{"formula": "InB2AlP4", "sg": "Amm2", "xc": "AM05", "electron band mass [m₀]": 0.50}
{"formula": "Ga2CS", "sg": "R3m", "xc": "WC", "electron band mass [m₀]": 0.32}
{"formula": "BiSb3Se4Te2", "sg": "Pm", "xc": "TPSS", "electron band mass [m₀]": 0.12}
{"formula": "Ga2TiO5", "sg": "C2/c", "xc": "PBE", "electron band mass [m₀]": 1.26}
{"formula": "BiAlO3", "sg": "R3m", "case": "+1.5% (0001) biaxial strain", "xc": "LDA (VWN)", "electron band mass [m₀]": 0.31}
{"formula": "Ti2Pt2GeSi", "sg": "R3m", "case": "-1% (11-20) biaxial strain", "xc": "optB88-vdW", "remark": "doubtful", "electron band mass [m₀]": 0.53}
{"formula": "21R-SiC", "sg": "R3m", "case": "+1.6% (0001) biaxial strain", "xc": "r2SCAN", "electron band mass [m₀]": 0.43, "lab value": "unstrained SiC (α, wurtzite, P63mc): electron mass = 0.6 m_e"}
{"formula": "CdZnS2", "sg": "P-4m2", "xc": "PBE", "electron band mass [m₀]": 0.14}